With PBEsol, we obtain for ScInTe2 [P-3m1] a θD from the mean sound velocity of 197.2 K.
Calculations on Ga2In3As2Sb3 [Cm] with PET-OMAD-S (machine-learned potential) yield a θD from the mean sound velocity of 217.5 K.
With r2SCAN, we obtain for intermetallic Ta2CrZn [P4/mmm] a θD from the mean sound velocity of 322.5 K.
Calculations on Lu2C (lutetium carbide) [R-3m] (same cell size and shape as Y2C) with PBEsol yield a θD from the mean sound velocity of 215.5 K.
With EAM (force field), we obtain for intermetallic Fe7Co2Al3 [C2/m] a θD from the mean sound velocity of 473.7 K.
Calculations on NbCu3SeTe3 [R3m] with PBEsol yield a θD from the mean sound velocity of 222.2 K.
Calculations on L12 Co3Pt with PBEsol yield a θD from the mean sound velocity of 427.6 K.
With PBEsol, we obtain for Zn2Cr4CP [P-3m1] a θD from the mean sound velocity of 561.8 K.
With LDA, we obtain for CsNa2Cl3 [P-3m1] a θD from the mean sound velocity of 231.4 K.
With r2SCAN, we obtain for KLuS2 (potassium lutetium sulfide) [R-3m] a θD from the mean sound velocity of 302.5 K.
Calculations on Ni8Bi2P [Immm] with PBEsol yield a θD from the mean sound velocity of 250.4 K.
Calculations on AgBaSeF [P4/nmm] with LDA yield a θD from the mean sound velocity of 256.1 K.
With vdW-DF-cx, we obtain for intermetallic ZrIr2Pt [P4/mmm] a θD from the mean sound velocity of 396.4 K.
Calculations on InAlAsSb [Pmc21] (on the lattice of InAlPSb) with r2SCAN yield a θD from the mean sound velocity of 269.0 K.
With r2SCAN, we obtain for ZnLuAlSe4 (zinc lutetium aluminum selenide) [I-4] a θD from the mean sound velocity of 168.8 K.
Calculations on Ta3Co4Ge4 (tantalum cobalt germanide) [Immm] with r2SCAN yield a θD from the mean sound velocity of 415.1 K.
With r2SCAN, we obtain for intermetallic Re5Ga [Cmmm] a θD from the mean sound velocity of 267.4 K.
With PET-MAD-S 1.6 (machine-learned potential), we obtain for InGa4AlAs6 [Pmm2] a θD from the mean sound velocity of 312.1 K.
With r2SCAN, we obtain for K2LiAs (potassium lithium arsenide) [Cmcm] a θD from the mean sound velocity of 228.9 K.
With r2SCAN, we obtain for PdSi [C2/m] (on the lattice of NiSi) a θD from the mean sound velocity of 431.7 K.
Calculations on intermetallic PdAuBi2 [P-3m1] (under 2 GPa pressure) with PBEsol yield a θD from the mean sound velocity of 164.5 K.
Calculations on RuPd3Ni2Si3 (ruthenium palladium nickel silicide) [Amm2] with PBEsol yield a θD from the mean sound velocity of 375.9 K.
Calculations on La2Se2HF [P-6m2] with r2SCAN yield a θD from the mean sound velocity of 337.4 K.
Calculations on intermetallic LiPtPd2 [P4/mmm] with HSE06 yield a θD from the mean sound velocity of 277.9 K.